We ran r2SCAN meta-GGA on V_O with added N near the a-HfO2/a-In2O3 interface (at a depth of 0.0 Å in amorphous HfO2 from interface 1) (remark: one site in one model; the defect moves or rebonds away from this site; includes a wider rearrangement of the stack; its depth differs with its charge; the same calculation in HSE06 missed its lab check) and found that its (+5/+4) charge transition level above the a-In2O3 VBM is 0.49 eV.